Q: What does PBEsol give for SnCuPF (space group P4/mmm)?
A: The bulk modulus B0 is 78 GPa.

Task: estimate the MACE-MPA-0 (machine-learned potential) result for ordered Ta0.25Nb0.75O2 (space group Cmmm).
Answer: bulk modulus B0 239 GPa

Q: What does PBE give for ordered Ta0.5Nb0.5P (space group Cm)?
A: The bulk modulus B0 is 197 GPa.

Experiment gives Fe0.60Ni0.40 (alloy, Fm-3m) a bulk modulus of 129 GPa (paramagnetic-state modulus).
Task: estimate the EAM (force field) result for Fe3Ni2 (space group C2/m).
Answer: bulk modulus B0 146 GPa

Task: estimate the PBEsol result for ordered Na0.5Li0.5NbO3 (space group R3).
Answer: bulk modulus B0 83 GPa

Q: What does LDA give for Hg2TeS (space group P-4m2)?
A: The bulk modulus B0 is 54 GPa.

Task: estimate the MACE-MPA-0+D3(BJ) (machine-learned potential) result for VAsO5 (space group Pmn2_1).
Answer: bulk modulus B0 54 GPa

Q: What does PET-OMat-S (machine-learned potential) give for MnVSi2 (space group P2_1)?
A: The bulk modulus B0 is 167 GPa.